{"formula": "Ti/Pt(100), single adatom at a close-packed step", "xc": "transition-state theory on PBEsol with r2SCAN+rVV10's prefactor", "remark": "the same calculation in r2SCAN+rVV10 missed its lab check on barriers; the adatom is metastable, as it's lower once it enters or rearranges the surface", "step-down hop rate per path at 25 °C [s⁻¹]": 1.9e-14, "step-down hop rate per path at 100 °C [s⁻¹]": 3.7e-09, "step-down hop rate per path at 250 °C [s⁻¹]": 0.0038, "step-down hop rate per path at 400 °C [s⁻¹]": 8.3}
{"formula": "a single Zn adatom at a close-packed step of Cu(100)", "xc": "transition-state theory on PBEsol with r2SCAN+rVV10's prefactor", "remark": "the same calculation in r2SCAN+rVV10 missed its lab check on barriers", "step-down hop rate per path at 25 °C [s⁻¹]": 18000, "step-down hop rate per path at 100 °C [s⁻¹]": 870000, "step-down hop rate per path at 250 °C [s⁻¹]": 7.5e+07, "step-down hop rate per path at 400 °C [s⁻¹]": 8.9e+08}
{"formula": "a single Hf adatom at a B step (with a triangular microfacet) of Ru(0001)", "xc": "transition-state theory on PBEsol", "remark": "the same calculation in r2SCAN+rVV10 missed its lab check on barriers; the search for paths was incomplete; a saddle lies slightly off the traced path", "step-down hop rate per path at 25 °C [s⁻¹]": 1.2e-06, "step-down hop rate per path at 100 °C [s⁻¹]": 0.0054, "step-down hop rate per path at 250 °C [s⁻¹]": 79, "step-down hop rate per path at 400 °C [s⁻¹]": 16000}
{"formula": "isolated Cu adatom on Pd(111) at an A step (square microfacet)", "xc": "transition-state theory on r2SCAN+rVV10 with PBEsol's prefactor", "remark": "this method missed its lab check on barriers; the slab's magnetism may be an artefact", "step-down hop rate per path at 25 °C [s⁻¹]": 1300, "step-down hop rate per path at 100 °C [s⁻¹]": 94000, "step-down hop rate per path at 250 °C [s⁻¹]": 1.3e+07, "step-down hop rate per path at 400 °C [s⁻¹]": 1.9e+08}